Computed values

| compound | symmetry | case | method | remark | result | lab value |
|---|---|---|---|---|---|---|
| SrPbNb₂O₆ | #225 | Sb-on-Pb substitution, 1 out of 4 | DFT (r2SCAN) | doubtful: the cell's symmetry or starting geometry may have kept it from a lower structure | density of states within about 0.4 eV of the Fermi level 0.362 states/eV per atom | - |
| AlSe | #12 | sheet, thickness of 3 layers | r2SCAN+D3(BJ) | - | electron effective mass 0.38 m_e | - |
| PtCoOSe | R3m | - | DFT (PBE) | doubtful | density of states within about 0.2 eV of the Fermi level 0.450 states/eV per atom | - |
| C40 NbSi2 | P6222 | (0001) surface, 10.9 Å film | revPBE | - | work function 3.93 eV | NbSi2 (P6222): work function = 4.2 eV |
| CdSnGe2O7 | C2 | - | PBE+D3(BJ) | - | electron effective mass 0.23 m_e | - |
| ordered Si₀.₅Ge₀.₂₅Sn₀.₂₅ | #8 | - | DFT (PBE) | - | computed band gap 0.00 eV | - |
| rock-salt TiN(110) surface | - | 8.9 Å thin film | DFT (r2SCAN) | - | surface energy 2.91 J/m2 | - |
| Ga4SeS3 | Cm | sheet, 1 layer | PBE0@PBE | - | computed band gap 3.94 eV | - |
| ordered W₀.₅Mo₀.₅Ge₀.₅Si₁.₅ | #38 | neutral Mo on the Ge site, supercell size: 36 atoms | DFT (PBEsol) | - | mean outward shift of the defect site's first shell of neighbours 0.002 Å; largest shift of a host atom 0.025 Å | - |
| TaNb₂Al₉ | #71 | - | MACE-MPA-0 (machine-learned potential) | without LO-TO splitting | highest zone-center phonon 371 cm-1 | - |
| NiTeSe | #156 | Fe-on-Ni substitution, 1 out of 9 | MACE-MPA-0 (machine-learned potential) | doubtful: it includes the strain energy of another functional's geometry | substitution energy 0.32 eV | - |
| GeBi2Sb2Te7 | P3m1 | Sn substituting for Sb (site 2 of 2), 1 in 6 | PET-OMat-S (machine-learned potential) | doubtful: it includes the strain energy of another functional's geometry | substitution energy -0.42 eV | - |
| TaS₂ | - | sheet | DFT (PBE) | doubtful | density of states within about 0.4 eV of the Fermi level 0.607 states/eV per atom | - |
| FeB-type HfSi(100) surface | - | 3.4 Å thin film | DFT (PBEsol) | - | surface energy 2.64 J/m2 | - |
| 6H-CdI₂ | #164 | - | PET-OMat-S+D3(BJ) (machine-learned potential) | - | formation energy -0.87 eV/atom | CdI2 (hexagonal): formation enthalpy = -203.3 kJ/mol (298 K) |
| PbTiBr₆ | #146 | sheet, thickness of 2 layers | DFT-LDA | doubtful | electron affinity 5.51 eV | - |
| Fe₆Co₅Ni | #47 | Zn-on-Co substitution (site 3 of 3), dopant: Zn, 20% | DFT (PBE) | - | density of states within about 0.4 eV of the Fermi level 0.920 states/eV per atom; spin polarisation near the Fermi level -64.05 %; net spin moment of the cell 23.89 μB; largest spin moment on one atom 2.784 μB | - |
| LaSc3Co4Te4 | P-43m | - | DFT (PBEsol) | doubtful | hole mass (harmonic mean over directions) 0.367 m_e | - |
| pseudobrookite MgTi₂O₅(001) surface | - | 9.9 Å thin film | DFT-LDA | - | surface energy 1.55 J/m2 | - |
| MgO | #225 | - | PBE0@PBE | - | computed band gap 7.31 eV | band gap = 7.7 eV (approximate) |
| ordered Sn₀.₅Ge₀.₅O₂ | #30 | - | LDA (VWN) | doubtful: it includes the strain energy of another functional's geometry | energy of mixing from SnO2 and GeO2 in the Pbcn structure 35.57 meV/atom | - |
| Li₃PS₄(100) surface | #121 | 13.9 Å thin film | PBEsol0 | - | ionization potential 6.84 eV | - |
| YScSi3N4O3 | Cmm2 | - | MACE-MPA-0 (machine-learned potential) | doubtful: the cell and its end members may not have kept one structure | energy of mixing from Y2Si3N4O3 and Sc2Si3N4O3 in the P-421m structure 0.187 meV/atom | - |
| C15 HfNi2 | Fd-3m | Pt substituting for Ni, 1 in 16 | vdW-DF-cx | - | density of states within about 0.4 eV of the Fermi level 0.761 states/eV per atom | - |
| defect chalcopyrite CdAl2Se4 | I-4 | - | DFT (PBEsol) | - | static dielectric constant 9.3 | - |
| OsRuAl4 | C2/m | (100) surface, 8.4 Å film | hybrid DFT (HSE06) | doubtful: the k-mesh, or the interpolation on it, may be too coarse | work function 3.03 eV | - |
| ordered ZnS₀.₅Se₀.₅ | #115 | Al-on-Zn substitution, doped with 6.25% aluminum and biaxially strained by +0.5% in the (001) plane | DFT (PBE) | - | lattice constant a 3.974 Å; lattice constant c 5.621 Å; mean distance from the doped site to its 4 nearest neighbours 2.380 Å; change in volume per atom 1.165 % | - |
| ordered ZrTe₀.₇₅S₀.₂₅Se | - | sheet | DFT (PBE) | - | formation energy -1.20 eV/atom | - |
| HfPtS₂Se₂ | #6 | sheet, 1-layer | rev-vdW-DF2 | doubtful | electron affinity 5.36 eV | - |
| ZnGa₂S₂Se₂ | #35 | neutral Ga-site vacancy, pure-element reservoirs, 28-atom supercell | MACE-MPA-0 (machine-learned potential) | - | formation energy 3.55 eV | - |
| ordered CdTe₀.₅Se₀.₅ | #115 | - | PET-MAD-S 1.6 (machine-learned potential) | - | volume 32.0 Å³/atom | - |
| KLi₄NbO₅ | #2 | neutral O-site vacancy (site 3 of 5), pure-element reservoirs, 44-atom supercell | DFT (PBEsol) | - | formation energy 6.40 eV | - |